Calculated properties

RuAg2Zn5 (C2/m), Ga substituting for Zn (next to 4 Ru and 8 Zn), 1 in 20 / HSE06 hybrid DFT / substitution energy E_sub -0.03 eV
Hf₃ZrSe₃Te₅ (P3m1, #156) / rVV10 / density of states within about 0.4 eV of the Fermi energy 0.241 states/eV per atom
βII-lithium manganese silicate / AM05+U / largest atomic spin magnetic moment 4.627 Bohr magnetons
Y₃Ag₃Al₈ (C2/m, #12) / optB88-vdW / density of states within about 0.4 eV of the Fermi energy 0.353 states/eV per atom
LaPdSn (P6̄2m, #189), (101̄0)-oriented surface, 6.6 Å film / rev-vdW-DF2 (remark: doubtful: it includes the strain energy of another functional's geometry) / surface energy 1.21 J/m^2
CuPN₂ (I4̄2d, #122), copper-site vanadium, 1 in 8 / PBEsol+DMFT / highest long-lived on-site d-electron moment in the paramagnetic (PM) phase 3.625 Bohr magnetons / largest instantaneous d-electron local moment 3.712 Bohr magnetons
Rb₃CrF₆ (Fm3̄m, #225) / HSE06 hybrid DFT / largest atomic spin magnetic moment 2.581 Bohr magnetons
TiNi₅ (Cmmm, #65) / MS-PBEl (remark: doubtful: it includes the strain energy of another functional's geometry) / formation energy from the elements -0.28 eV per atom
PtAg₅ (P4/mmm, #123), (110)-oriented surface, 8.0 Å film / r2SCAN meta-GGA / work function 4.40 eV
WMo3S6Te2 (P3m1) / r2SCAN meta-GGA / calculated largest energy gap near the Fermi level 0.435 eV / calculated HOMO-LUMO energy gap ΔE_HL 0.435 eV
Fe2Pt (Fd-3m) / optB88-vdW / density of states within about 0.4 eV of the Fermi energy 0.881 states/eV per atom / spin polarisation of the electronic states near the Fermi level -4.91 % / largest atomic spin magnetic moment 2.346 Bohr magnetons
AgCuAl (P2₁/m, #11), (010)-oriented surface, 11.0 Å film / SOGGA (remark: doubtful) / work function 4.69 eV
ScTi₂N₃ (Immm, #71), (010)-oriented surface, 4.3 Å film / DFT-LDA / work function 2.78 eV
Ni3V2O8 (Cmce), Zn substituting for V, 1 in 4 / optPBE-vdW (remark: doubtful: it includes the strain energy of another functional's geometry) / substitution energy E_sub 5.64 eV
Ti₅GaSi₂ (I4/mcm, #140), neutral titanium vacancy (11-fold site), 32-atom cell, from the pure elements / r2SCAN meta-GGA / formation enthalpy 2.88 eV
Rb₂CdFCl₃ (Immm, #71) / HSE12s (remark: doubtful) / reciprocal of the direction-averaged inverse hole effective mass 1.874 m₀
BaAg₂SnSe₃Te (P1, #1), silver-site cadmium (site 1 of 2), 1 in 8 / r2SCAN meta-GGA / calculated largest energy gap near the Fermi level 0.485 eV / calculated HOMO-LUMO energy gap ΔE_HL 0.000 eV
Pb₂CdSSe₂ (I4mm, #107), (100)-oriented surface, 8.4 Å film / HSE06 hybrid DFT / CBM depth below vacuum 3.50 eV
polonium (Po) (Pm3̄m, #221), (110)-oriented surface, 11.7 Å film / r2SCAN meta-GGA / calculated band gap 0.00 eV [observed: bulk Po (Pm-3m): band gap 0 eV (metallic, no gap)]
PbSe2 (I4/mcm), (100) surface, 12.8 Å film / r2SCAN meta-GGA / surface energy 0.38 J/m^2
InAl₂NP₂ (Imm2, #44), (100)-oriented surface, 9.4 Å film / r2SCAN meta-GGA / CBM depth below vacuum 3.94 eV
strontium nitride fluoride (Sr₂NF) (Fd3̄m, #227) / HSE06 hybrid DFT (remark: doubtful) / reciprocal of the direction-averaged inverse hole effective mass 5.152 m₀
YAlO3 (Pnma) / r²SCAN+D3(BJ)-ATM / formation energy from the elements -3.70 eV per atom [observed: formation enthalpy -1813.4 kJ/mol, or -3.7589 eV/atom (perovskite, 298 K)]
Zr₄Ag (I4/mmm, #139), neutral carbon interstitial, 25-atom cell, Zr-rich / DFT-LDA (remark: doubtful: it includes the strain energy of another functional's geometry) / formation enthalpy -1.59 eV